- rearranged F-bearing amorphous Al2O3 surface at an adsorbed HF coverage of 3.6 nm⁻², 1.11 nm² cell: r2SCAN+rVV10 (remark: a rebuilt layer, which a real surface needn't reach; from a provisional projection; one patch of a glass that a learned potential made) mean ICOHP of the intact back bonds to F, O before the modification (surface Al bonded to 2 F of the added atoms) -5.34 eV, mean ICOHP of the intact back bonds to F, O after the modification (surface Al bonded to 2 F of the added atoms) -5.52 eV